| Formula | Space group | System | Method | Average DOS within approximately ±0.4 eV of the Fermi level [states/eV per atom] |
|---|---|---|---|---|
| tetragonal MgPt6Bi | P4/mmm | neutral magnesium vacancy defect (Vac_Mg), calculated in a cell of 32 atoms | r2SCAN+D3(BJ) | 0.555 |